DFT results

Q: What does DFT-PBEsol give for the band of the antisymmetric C-H stretch of CH3 bonded to N (the lower in wavenumber of 2 such; 5 modes per cell) at the reacting site after the step O-H* + HfCp(NMe2)3 → O-Hf(C5H5)(NMe2)2* + HNMe2 on Q³ α-cristobalite SiO2(101) surface (4.9 SiOH nm⁻²) (1.6 nm² surface cell) (remark: the product may have lower forms)?
A: The avg. bond length (stretching bonds) is 1.110 Å.

Q: What does rev-vdW-DF2 give for the band of the Si-H stretch of SiH bonded to three Si (one mode per cell) at the reacting site after the step GeH4(g) → GeH3* + H* (at neighbouring atoms of two dimers in one row (bare Si and bare Ge)) on silicon (001) (clean, 2x1 reconstruction) (2.4 nm² surface cell) (remark: the product may have lower forms)?
A: The avg. bond length (stretching bonds) is 1.508 Å.

Q: What does rev-vdW-DF2 give for the band of the symmetric N-H stretch of weakly hydrogen-bonded NH2 bonded to Si (the lower in wavenumber of 2 such; 2 modes per cell) at the reacting site after the step N-H* + MoCl5 → N-MoCl4* + HCl on β-Si3N4(0001) surface terminated with 6.0 NH2 and 6.0 NH per nm² (1.5 nm² surface cell) (remark: the product may have lower forms)?
A: The avg. bond length (stretching bonds) is 1.026 Å.